1. bare, unpassivated amorphous InGaZnO4, surface Zn atom (bonded to 3 O, and to O of the adsorbate; 1.6 Å below the adsorbate-free surface's top heavy atom) beside adsorbed atomic O, adsorbed at an areal density of 0.86/nm²: PBEsol ΔSCF on r²SCAN+rVV10 geometries (remark: its lab check passed, but had no case like this; one small patch, and a learned potential made the glass; its calibration, in a metal, may not carry over; a bond of the surface opens) Zn 2p3/2 binding energy (referenced to the vacuum level of the adsorbate-free surface, calibrated to one measured line) 1027.78 eV